At the r²SCAN+rVV10 level, NiSO4·4H2O [P1, no. 1] (remark: the magnetic order is undecided) shows a net magnetization of 0.11 μ_B/atom.
At the r²SCAN+U level, Rb4Co3F12 [C2/m] shows a crystal density of 4.44 g cm⁻³ and a formation energy with respect to competing phases of 6 meV per atom.